DFT results

crystal	symmetry	system	method	result	experiment
orthorhombic BaY3Si2	Imm2	-	r2SCAN meta-GGA	calculated density 3.78 g cm⁻³; decomposition energy (negative if stable) 241 meV per atom; energy of cohesion 4.39 eV per atom; D(EF) 0.58 per eV per atom	-
Li6TiSi	P4/nmm	-	r2SCAN meta-GGA	calculated density 1.32 g cm⁻³; decomposition energy (negative if stable) 95 meV per atom; energy of cohesion 2.48 eV per atom; D(EF) 0.48 per eV per atom	-
orthorhombic Hf3Si5	Cmcm	-	r2SCAN meta-GGA	calculated density 8.57 g cm⁻³; D(EF) 0.28 per eV per atom	-
HfGe4Bi5	P4/mmm	-	r2SCAN+rVV10	calculated density 9.18 g cm⁻³; decomposition energy (negative if stable) 399 meV per atom; energy of cohesion 3.32 eV per atom; D(EF) 0.67 per eV per atom	-
rhombohedral GeSb4Se4	R-3m	-	r2SCAN+rVV10	calculated density 5.75 g cm⁻³; decomposition energy (negative if stable) 42 meV per atom; energy of cohesion 3.07 eV per atom; D(EF) 0.00 per eV per atom	-
orthorhombic ScVSi4	Amm2	-	r2SCAN meta-GGA	calculated density 3.91 g cm⁻³; decomposition energy (negative if stable) 128 meV per atom; energy of cohesion 4.96 eV per atom; D(EF) 0.16 per eV per atom	-
tetragonal Np2Pt2Bi	P4/mbm	-	r2SCAN meta-GGA	calculated density 15.00 g cm⁻³; decomposition energy (negative if stable) 13 meV per atom; energy of cohesion 5.43 eV per atom; D(EF) 0.39 per eV per atom	-
monoclinic Hf2GeO6	C2/c	-	r2SCAN meta-GGA	calculated density 9.12 g cm⁻³; decomposition energy (negative if stable) 11 meV per atom; energy of cohesion 6.88 eV per atom	-
orthorhombic Al2W3O12	Pbcn	-	r2SCAN+U	calculated density 5.05 g cm⁻³; decomposition energy (negative if stable) 20 meV per atom	density 5080 kg/m³
tetragonal MnMoO4	I4_1md	-	r2SCAN+U	calculated density 5.50 g cm⁻³; decomposition energy (negative if stable) 85 meV per atom; D(EF) 0.03 per eV per atom	MnMoO4 (α, C2/m): density 4.05 g/cm³ (297 K, pycnometry)
monoclinic LaCu5Si	P2_1/c	-	r2SCAN meta-GGA	calculated density 7.68 g cm⁻³; decomposition energy (negative if stable) 84 meV per atom; energy of cohesion 4.22 eV per atom; D(EF) 0.35 per eV per atom	-
Li3In2Se4F	P-421m	-	r2SCAN meta-GGA	calculated density 4.27 g cm⁻³; decomposition energy (negative if stable) 47 meV per atom; energy of cohesion 3.48 eV per atom	-
Mg2TiO3	P31m	no spin	r2SCAN+U	calculated density 4.20 g cm⁻³	-
Ge3Se4	Pm	-	r2SCAN+rVV10	calculated density 4.97 g cm⁻³; decomposition energy (negative if stable) 26 meV per atom; energy of cohesion 3.53 eV per atom	-
monoclinic Tc4Os3Al	P2/m	-	r2SCAN meta-GGA	calculated density 14.61 g cm⁻³; decomposition energy (negative if stable) 55 meV per atom; energy of cohesion 6.80 eV per atom; D(EF) 0.60 per eV per atom	-
orthorhombic Ca2MoCu	Pmc2_1	-	r2SCAN meta-GGA	calculated density 3.57 g cm⁻³; decomposition energy (negative if stable) 91 meV per atom; energy of cohesion 3.39 eV per atom; D(EF) 0.79 per eV per atom	-
monoclinic YGeO3	Cc	-	r2SCAN meta-GGA	calculated density 4.92 g cm⁻³; decomposition energy (negative if stable) 136 meV per atom; energy of cohesion 6.01 eV per atom	-
Cr6GaGe	Pm-3	-	r2SCAN meta-GGA	calculated density 7.20 g cm⁻³; decomposition energy (negative if stable) 79 meV per atom; energy of cohesion 3.43 eV per atom; D(EF) 0.48 per eV per atom	-
Ba2MnAlN3	P1	-	r2SCAN meta-GGA	calculated density 4.40 g cm⁻³; decomposition energy (negative if stable) 265 meV per atom; energy of cohesion 4.36 eV per atom	-
CuHfVO5	P21/c	-	r2SCAN meta-GGA	calculated density 7.25 g cm⁻³; decomposition energy (negative if stable) 69 meV per atom; energy of cohesion 6.20 eV per atom	-
theta-TaN	P-6m2	-	r2SCAN meta-GGA	calculated density 15.03 g cm⁻³; energy of cohesion 7.71 eV per atom; D(EF) 0.027 per eV per atom	TaN (hexagonal): density 13.7 g/cm³ (298 K); TaN (hexagonal, P-62m): cohesive energy 7.8 eV per atom (atomization enthalpy at 298 K, thermochemical cycle)
tetragonal KSr2Ti2OsO9	P4mm	-	r2SCAN+U	calculated density 5.94 g cm⁻³; decomposition energy (negative if stable) 15 meV per atom	-
orthorhombic Ni2P2O7	Fdd2	-	r2SCAN+U	calculated density 4.11 g cm⁻³; decomposition energy (negative if stable) 26 meV per atom	Ni2P2O7 (β, C2/m): density 4.1698 g/cm³ (single crystal, 853 K, X-ray density, high-temperature Weissenberg X-ray)
W2S5	P3m1	-	r2SCAN+rVV10	calculated density 6.71 g cm⁻³; decomposition energy (negative if stable) 24 meV per atom; energy of cohesion 5.36 eV per atom; D(EF) 0.05 per eV per atom	-
triclinic In6B	P-1	-	r2SCAN meta-GGA	calculated density 6.91 g cm⁻³; energy of cohesion 2.89 eV per atom; D(EF) 0.38 per eV per atom	-
Zn2SiO4	Pnma	-	r2SCAN meta-GGA	calculated density 5.02 g cm⁻³; decomposition energy (negative if stable) 63 meV per atom; energy of cohesion 4.91 eV per atom	Zn2SiO4 (willemite, R-3): density 4 g/cm³ (specific gravity of mineral)
orthorhombic CeMgScN3	Imm2	-	r2SCAN meta-GGA	calculated density 5.36 g cm⁻³; decomposition energy (negative if stable) 51 meV per atom; energy of cohesion 5.57 eV per atom	-
rhombohedral W4Sb2Se8S3	R3	-	optB86b-vdW	calculated density 6.79 g cm⁻³; decomposition energy (negative if stable) 130 meV per atom	-
rhombohedral Mn3RuGaSb5	R3m	-	r2SCAN+rVV10	calculated density 6.95 g cm⁻³; decomposition energy (negative if stable) 121 meV per atom; energy of cohesion 3.55 eV per atom; D(EF) 0.40 per eV per atom	-
CaFeRuO4	Pnma	-	r2SCAN+U	calculated density 5.72 g cm⁻³; decomposition energy (negative if stable) 79 meV per atom	-
tetragonal Cs4SnTe4	I-42m	-	r2SCAN+rVV10	calculated density 3.02 g cm⁻³; decomposition energy (negative if stable) 118 meV per atom; energy of cohesion 2.80 eV per atom	-
tetragonal ZrNbO4	P-42_1m	-	r2SCAN meta-GGA	calculated density 5.58 g cm⁻³; decomposition energy (negative if stable) 48 meV per atom; energy of cohesion 7.13 eV per atom	-